Relaxed structures from a DFT study of Al(CH3)2 adsorbed on Al-terminated RuAl(100) precovered with 14.9 Al per nm²

They can include metastable forms and reference structures, such as a clean host or a free molecule. Learned potentials proposed many of the starting structures, and made any amorphous part.

A slab (Al65C2H6Ru36), relaxed in rev-vdW-DF2 with the first 48 atoms held:
109
Lattice="10.7907 0 0 -4.1503 9.9606 0 0 0 30" pbc="T T F"
Al 0 0 6
Al 4.15 0.83 6
Al 8.3 1.66 6
Al 1.66 2.49 6
Al 5.81 3.32 6
Al -0.83 4.15 6
Al 3.32 4.98 6
Al 7.471 5.81 6
Al 0.83 6.64 6
Al 4.98 7.471 6
Al -1.66 8.3 6
Al 2.49 9.131 6
Ru 2.075 0.415 7.496
Ru 6.225 1.245 7.496
Ru -0.415 2.075 7.496
Ru 3.735 2.905 7.496
Ru 7.886 3.735 7.496
Ru 1.245 4.565 7.496
Ru 5.395 5.395 7.496
Ru -1.245 6.225 7.496
Ru 2.905 7.056 7.496
Ru 7.055 7.886 7.496
Ru 0.415 8.716 7.496
Ru 4.565 9.546 7.496
Al 0 0 8.993
Al 4.15 0.83 8.993
Al 8.3 1.66 8.993
Al 1.66 2.49 8.993
Al 5.81 3.32 8.993
Al -0.83 4.15 8.993
Al 3.32 4.98 8.993
Al 7.471 5.81 8.993
Al 0.83 6.64 8.993
Al 4.98 7.471 8.993
Al -1.66 8.3 8.993
Al 2.49 9.131 8.993
Ru 2.075 0.415 10.489
Ru 6.225 1.245 10.489
Ru -0.415 2.075 10.489
Ru 3.735 2.905 10.489
Ru 7.886 3.735 10.489
Ru 1.245 4.565 10.489
Ru 5.395 5.395 10.489
Ru -1.245 6.225 10.489
Ru 2.905 7.056 10.489
Ru 7.055 7.886 10.489
Ru 0.415 8.716 10.489
Ru 4.565 9.546 10.489
Al 0.007 0.01 11.996
Al 4.107 0.847 11.958
Al 8.336 1.649 11.951
Al 1.654 2.48 12.001
Al 5.778 3.354 11.958
Al -0.798 4.117 11.957
Al 3.327 4.99 12.001
Al 7.434 5.822 11.951
Al 0.873 6.624 11.957
Al 4.974 7.46 11.996
Al -1.684 8.329 11.951
Al 2.514 9.102 11.951
Ru 6.21 1.255 13.4
Ru 7.885 3.735 13.431
Ru -1.23 6.215 13.4
Ru 0.415 8.716 13.431
Ru 7.058 7.884 13.536
Ru 4.562 9.547 13.534
Ru 2.073 0.418 13.613
Ru -0.411 2.074 13.611
Ru 3.719 2.916 13.558
Ru 1.261 4.555 13.555
Ru 5.391 5.396 13.613
Ru 2.907 7.052 13.611
Al 8.211 1.693 14.748
Al 7.56 5.777 14.748
Al -1.594 8.23 14.748
Al 2.425 9.2 14.748
Al 4.221 0.817 14.782
Al 5.85 3.26 14.782
Al -0.869 4.21 14.782
Al 0.76 6.653 14.782
Al 1.666 2.502 14.939
Al 3.312 4.97 14.939
Al 5 7.501 14.904
Al 6.62 9.931 14.904
Al 2.264 0.226 16.586
Al -0.663 2.177 16.587
Al 5.643 5.294 16.586
Al 2.716 7.245 16.587
Al 7.288 7.731 16.576
Al 4.331 9.702 16.577
Al 7.886 3.736 16.749
Al 0.415 8.716 16.749
Al 3.863 2.82 16.791
Al 1.117 4.65 16.793
Al -1.198 6.194 16.85
Al 6.179 1.276 16.853
Al 5.03 7.545 17.999
Al 6.591 9.886 18
Al 1.478 2.214 18.195
Al 3.505 5.255 18.196
Al 2.435 3.772 20.131
H 0.267 5.211 20.291
H 4.592 2.34 20.456
C 0.957 4.752 21.017
C 3.863 2.821 21.126
H 0.37 4.073 21.657
H 1.356 5.555 21.657
H 3.428 2.039 21.77
H 4.411 3.522 21.775

A slab (Al65C2H6Ru36), relaxed in rev-vdW-DF2 with the first 48 atoms held:
109
Lattice="10.7907 0 0 -4.1503 9.9606 0 0 0 30" pbc="T T F"
Al 0 0 6
Al 4.15 0.83 6
Al 8.3 1.66 6
Al 1.66 2.49 6
Al 5.81 3.32 6
Al -0.83 4.15 6
Al 3.32 4.98 6
Al 7.471 5.81 6
Al 0.83 6.64 6
Al 4.98 7.471 6
Al -1.66 8.3 6
Al 2.49 9.131 6
Ru 2.075 0.415 7.496
Ru 6.225 1.245 7.496
Ru -0.415 2.075 7.496
Ru 3.735 2.905 7.496
Ru 7.886 3.735 7.496
Ru 1.245 4.565 7.496
Ru 5.395 5.395 7.496
Ru -1.245 6.225 7.496
Ru 2.905 7.056 7.496
Ru 7.055 7.886 7.496
Ru 0.415 8.716 7.496
Ru 4.565 9.546 7.496
Al 0 0 8.993
Al 4.15 0.83 8.993
Al 8.3 1.66 8.993
Al 1.66 2.49 8.993
Al 5.81 3.32 8.993
Al -0.83 4.15 8.993
Al 3.32 4.98 8.993
Al 7.471 5.81 8.993
Al 0.83 6.64 8.993
Al 4.98 7.471 8.993
Al -1.66 8.3 8.993
Al 2.49 9.131 8.993
Ru 2.075 0.415 10.489
Ru 6.225 1.245 10.489
Ru -0.415 2.075 10.489
Ru 3.735 2.905 10.489
Ru 7.886 3.735 10.489
Ru 1.245 4.565 10.489
Ru 5.395 5.395 10.489
Ru -1.245 6.225 10.489
Ru 2.905 7.056 10.489
Ru 7.055 7.886 10.489
Ru 0.415 8.716 10.489
Ru 4.565 9.546 10.489
Al 4.118 0.863 11.958
Al 8.333 1.627 11.957
Al 1.667 2.5 12.001
Al 5.774 3.332 11.951
Al -0.787 4.133 11.957
Al 3.313 4.97 11.996
Al 7.446 5.839 11.951
Al 0.854 6.612 11.951
Al 4.987 7.481 11.996
Al -1.703 8.318 11.958
Al 2.526 9.12 11.951
Al 6.634 9.951 12.001
Ru 6.225 1.245 13.431
Ru 7.901 3.725 13.4
Ru -1.245 6.226 13.431
Ru 0.4 8.726 13.4
Ru 5.398 5.394 13.536
Ru 2.902 7.058 13.534
Ru 2.059 0.426 13.558
Ru -0.399 2.065 13.555
Ru 3.731 2.906 13.612
Ru 1.247 4.562 13.611
Ru 7.053 7.889 13.612
Ru 4.569 9.545 13.611
Al 5.901 3.287 14.748
Al 7.536 5.74 14.748
Al 0.765 6.711 14.748
Al 2.401 9.164 14.748
Al 4.19 0.77 14.782
Al 8.262 1.72 14.781
Al -0.9 4.163 14.781
Al -1.59 8.287 14.782
Al 0.006 0.012 14.938
Al 1.652 2.48 14.938
Al 3.34 5.011 14.903
Al 4.96 7.441 14.903
Al 3.984 2.804 16.587
Al 1.056 4.755 16.586
Al 5.628 5.241 16.576
Al 2.672 7.211 16.576
Al 7.245 7.697 16.588
Al 4.318 9.647 16.586
Al 6.226 1.245 16.748
Al -1.245 6.225 16.748
Al 2.203 0.33 16.79
Al -0.541 2.159 16.791
Al 7.933 3.704 16.852
Al 0.368 8.747 16.853
Al 3.37 5.056 18
Al 4.93 7.396 18
Al 1.845 2.765 18.195
Al 6.457 9.686 18.198
Al 0.741 1.309 20.131
H 9.369 2.764 20.242
H -1.265 9.835 20.502
C -0.744 2.31 20.982
C 2.152 0.368 21.157
H 9.447 1.642 21.622
H -0.349 3.119 21.618
H 2.696 1.077 21.802
H -2.444 9.558 21.808

A slab (Al65C2H6Ru36), relaxed in rev-vdW-DF2 with the first 48 atoms held:
109
Lattice="10.7907 0 0 -4.1503 9.9606 0 0 0 30" pbc="T T F"
Al 0 0 6
Al 4.15 0.83 6
Al 8.3 1.66 6
Al 1.66 2.49 6
Al 5.81 3.32 6
Al -0.83 4.15 6
Al 3.32 4.98 6
Al 7.471 5.81 6
Al 0.83 6.64 6
Al 4.98 7.471 6
Al -1.66 8.3 6
Al 2.49 9.131 6
Ru 2.075 0.415 7.496
Ru 6.225 1.245 7.496
Ru -0.415 2.075 7.496
Ru 3.735 2.905 7.496
Ru 7.886 3.735 7.496
Ru 1.245 4.565 7.496
Ru 5.395 5.395 7.496
Ru -1.245 6.225 7.496
Ru 2.905 7.056 7.496
Ru 7.055 7.886 7.496
Ru 0.415 8.716 7.496
Ru 4.565 9.546 7.496
Al 0 0 8.993
Al 4.15 0.83 8.993
Al 8.3 1.66 8.993
Al 1.66 2.49 8.993
Al 5.81 3.32 8.993
Al -0.83 4.15 8.993
Al 3.32 4.98 8.993
Al 7.471 5.81 8.993
Al 0.83 6.64 8.993
Al 4.98 7.471 8.993
Al -1.66 8.3 8.993
Al 2.49 9.131 8.993
Ru 2.075 0.415 10.489
Ru 6.225 1.245 10.489
Ru -0.415 2.075 10.489
Ru 3.735 2.905 10.489
Ru 7.886 3.735 10.489
Ru 1.245 4.565 10.489
Ru 5.395 5.395 10.489
Ru -1.245 6.225 10.489
Ru 2.905 7.056 10.489
Ru 7.055 7.886 10.489
Ru 0.415 8.716 10.489
Ru 4.565 9.546 10.489
Al 0.007 0.01 11.996
Al 4.107 0.847 11.957
Al 8.336 1.649 11.951
Al 1.654 2.48 12.001
Al 5.778 3.353 11.957
Al -0.798 4.117 11.957
Al 3.327 4.99 12.001
Al 7.434 5.822 11.951
Al 0.873 6.623 11.957
Al 4.974 7.46 11.996
Al -1.684 8.329 11.951
Al 2.514 9.102 11.951
Ru 6.21 1.255 13.4
Ru 7.886 3.735 13.431
Ru -1.23 6.215 13.4
Ru 0.415 8.716 13.431
Ru 7.058 7.884 13.535
Ru 4.562 9.547 13.535
Ru 2.073 0.418 13.612
Ru -0.411 2.074 13.611
Ru 3.719 2.916 13.558
Ru 1.261 4.555 13.556
Ru 5.391 5.396 13.612
Ru 2.907 7.052 13.611
Al 8.211 1.694 14.748
Al 7.561 5.777 14.748
Al -1.594 8.23 14.748
Al 2.425 9.201 14.748
Al 4.221 0.817 14.782
Al 5.85 3.26 14.782
Al -0.869 4.21 14.782
Al 0.76 6.653 14.782
Al 1.667 2.501 14.938
Al 3.313 4.97 14.938
Al 5 7.501 14.903
Al 6.62 9.93 14.903
Al 2.264 0.225 16.587
Al -0.663 2.176 16.587
Al 5.644 5.294 16.587
Al 2.716 7.245 16.587
Al 7.288 7.73 16.576
Al 4.332 9.701 16.576
Al 7.886 3.735 16.749
Al 0.415 8.715 16.749
Al 3.863 2.82 16.79
Al 1.118 4.65 16.791
Al 6.179 1.276 16.853
Al -1.198 6.194 16.852
Al 5.03 7.545 18
Al 6.59 9.886 18
Al 1.477 2.214 18.195
Al 3.504 5.255 18.195
Al 2.456 3.758 20.13
H 0.291 5.199 20.316
H 4.611 2.32 20.419
C 0.987 4.738 21.033
C 3.894 2.8 21.102
H 3.466 2.017 21.748
H 4.454 3.497 21.746
H 0.407 4.057 21.677
H 1.392 5.539 21.672

A slab (Al65C2H6Ru36), relaxed in rev-vdW-DF2 with the first 48 atoms held:
109
Lattice="10.7907 0 0 -4.1503 9.9606 0 0 0 30" pbc="T T F"
Al 0 0 6
Al 4.15 0.83 6
Al 8.3 1.66 6
Al 1.66 2.49 6
Al 5.81 3.32 6
Al -0.83 4.15 6
Al 3.32 4.98 6
Al 7.471 5.81 6
Al 0.83 6.64 6
Al 4.98 7.471 6
Al -1.66 8.3 6
Al 2.49 9.131 6
Ru 2.075 0.415 7.496
Ru 6.225 1.245 7.496
Ru -0.415 2.075 7.496
Ru 3.735 2.905 7.496
Ru 7.886 3.735 7.496
Ru 1.245 4.565 7.496
Ru 5.395 5.395 7.496
Ru -1.245 6.225 7.496
Ru 2.905 7.056 7.496
Ru 7.055 7.886 7.496
Ru 0.415 8.716 7.496
Ru 4.565 9.546 7.496
Al 0 0 8.993
Al 4.15 0.83 8.993
Al 8.3 1.66 8.993
Al 1.66 2.49 8.993
Al 5.81 3.32 8.993
Al -0.83 4.15 8.993
Al 3.32 4.98 8.993
Al 7.471 5.81 8.993
Al 0.83 6.64 8.993
Al 4.98 7.471 8.993
Al -1.66 8.3 8.993
Al 2.49 9.131 8.993
Ru 2.075 0.415 10.489
Ru 6.225 1.245 10.489
Ru -0.415 2.075 10.489
Ru 3.735 2.905 10.489
Ru 7.886 3.735 10.489
Ru 1.245 4.565 10.489
Ru 5.395 5.395 10.489
Ru -1.245 6.225 10.489
Ru 2.905 7.056 10.489
Ru 7.055 7.886 10.489
Ru 0.415 8.716 10.489
Ru 4.565 9.546 10.489
Al 4.129 0.847 11.943
Al 5.782 3.341 11.948
Al -0.804 4.131 11.942
Al 0.863 6.623 11.946
Al 8.339 1.628 11.96
Al 1.658 2.488 11.986
Al 3.323 4.984 11.989
Al 7.426 5.836 11.957
Al 4.982 7.475 12.009
Al -1.702 8.328 11.955
Al 2.532 9.105 11.962
Al 6.636 9.958 12.005
Ru 6.246 1.234 13.418
Ru 7.885 3.731 13.419
Ru -1.266 6.237 13.399
Ru 0.412 8.714 13.422
Ru 3.735 2.902 13.543
Ru 1.242 4.559 13.546
Ru 2.083 0.426 13.555
Ru -0.413 2.082 13.567
Ru 5.39 5.397 13.581
Ru 2.906 7.049 13.581
Ru 7.042 7.901 13.627
Ru 4.586 9.531 13.636
Al 4.235 0.796 14.736
Al 5.873 3.262 14.744
Al -0.9 4.219 14.734
Al 0.737 6.669 14.727
Al 8.248 1.7 14.79
Al 7.533 5.763 14.771
Al -1.597 8.268 14.78
Al 2.428 9.167 14.782
Al 0.035 0.055 14.919
Al 1.669 2.502 14.897
Al 3.304 4.955 14.89
Al 4.955 7.433 14.948
Al 2.388 0.352 16.605
Al -0.616 2.362 16.642
Al 3.96 2.754 16.568
Al 1.018 4.707 16.551
Al 5.552 5.207 16.577
Al 2.589 7.126 16.597
Al 7.195 7.784 16.627
Al 0.399 8.706 16.741
Al 4.388 9.604 16.695
Al 6.265 1.222 16.805
Al 7.859 3.761 16.761
Al -1.278 6.252 16.788
Al 0.134 0.208 17.946
Al 1.708 2.566 18.023
Al 3.239 4.88 18.02
Al 4.702 7.193 18.149
Al 6.873 7.855 19.281
H 10.046 0.835 19.996
C 6.574 9.924 20.053
H -2.375 6.086 20.322
H 0.864 0.285 20.541
H -1.657 7.706 20.481
C -2.6 7.139 20.55
H 6.021 9.262 20.75
H -2.958 7.195 21.59

A slab (Al65C2H6Ru36), relaxed in rev-vdW-DF2 with the first 48 atoms held:
109
Lattice="10.7907 0 0 -4.1503 9.9606 0 0 0 30" pbc="T T F"
Al 0 0 6
Al 4.15 0.83 6
Al 8.3 1.66 6
Al 1.66 2.49 6
Al 5.81 3.32 6
Al -0.83 4.15 6
Al 3.32 4.98 6
Al 7.471 5.81 6
Al 0.83 6.64 6
Al 4.98 7.471 6
Al -1.66 8.3 6
Al 2.49 9.131 6
Ru 2.075 0.415 7.496
Ru 6.225 1.245 7.496
Ru -0.415 2.075 7.496
Ru 3.735 2.905 7.496
Ru 7.886 3.735 7.496
Ru 1.245 4.565 7.496
Ru 5.395 5.395 7.496
Ru -1.245 6.225 7.496
Ru 2.905 7.056 7.496
Ru 7.055 7.886 7.496
Ru 0.415 8.716 7.496
Ru 4.565 9.546 7.496
Al 0 0 8.993
Al 4.15 0.83 8.993
Al 8.3 1.66 8.993
Al 1.66 2.49 8.993
Al 5.81 3.32 8.993
Al -0.83 4.15 8.993
Al 3.32 4.98 8.993
Al 7.471 5.81 8.993
Al 0.83 6.64 8.993
Al 4.98 7.471 8.993
Al -1.66 8.3 8.993
Al 2.49 9.131 8.993
Ru 2.075 0.415 10.489
Ru 6.225 1.245 10.489
Ru -0.415 2.075 10.489
Ru 3.735 2.905 10.489
Ru 7.886 3.735 10.489
Ru 1.245 4.565 10.489
Ru 5.395 5.395 10.489
Ru -1.245 6.225 10.489
Ru 2.905 7.056 10.489
Ru 7.055 7.886 10.489
Ru 0.415 8.716 10.489
Ru 4.565 9.546 10.489
Al 4.121 0.853 11.96
Al 8.325 1.644 11.951
Al 1.667 2.488 11.992
Al 5.784 3.334 11.954
Al -0.805 4.135 11.951
Al 3.32 4.976 11.988
Al 7.448 5.829 11.954
Al 0.853 6.623 11.951
Al 4.984 7.473 11.988
Al -1.692 8.318 11.96
Al 2.514 9.116 11.951
Al -4.146 9.955 11.992
Ru 6.228 1.244 13.441
Ru 7.893 3.73 13.436
Ru -1.243 6.224 13.442
Ru 0.415 8.716 13.426
Ru 1.249 4.569 13.547
Ru 5.386 5.402 13.543
Ru 4.563 9.541 13.546
Ru 2.066 0.421 13.589
Ru -0.404 2.068 13.553
Ru 3.73 2.909 13.583
Ru 2.906 7.055 13.564
Ru 7.05 7.889 13.584
Al 4.214 0.787 14.776
Al 8.262 1.689 14.771
Al 5.873 3.299 14.76
Al -0.871 4.174 14.772
Al 7.515 5.761 14.761
Al 0.778 6.673 14.773
Al -1.595 8.259 14.777
Al 2.439 9.166 14.773
Al 10.754 0.003 14.908
Al 1.644 2.522 14.908
Al 3.319 4.987 14.903
Al 4.973 7.47 14.903
Al 2.204 0.328 16.579
Al 3.926 2.78 16.598
Al 2.73 7.172 16.625
Al 7.246 7.758 16.6
Al 6.213 1.265 16.701
Al -0.6 2.199 16.702
Al 1.022 4.741 16.698
Al 5.604 5.256 16.658
Al -1.267 6.229 16.705
Al 4.313 9.684 16.695
Al 7.891 3.731 16.776
Al 0.434 8.702 16.804
Al 3.336 4.97 18.132
Al 4.995 7.461 18.13
Al 1.691 2.522 18.172
Al 6.615 9.92 18.167
Al -0.828 9.579 19.043
H 4.788 1.785 19.502
H -2.269 7.406 19.533
C 4.351 0.958 20.08
C -1.683 8.14 20.104
H 5.18 0.424 20.576
H -0.876 7.592 20.622
H 3.718 1.395 20.871
H -2.339 8.571 20.878
